[hybrid DFT (HSE06)] Ga2In2S3Se3(100) (C2, No. 5), film 19.0 angstroms in thickness: theoretical Eg = 1.06 eV
[HISS] Mn7Zr6(10-11) (R-3m, No. 166), film 12.5 angstroms in thickness: theoretical Eg = 0.00 eV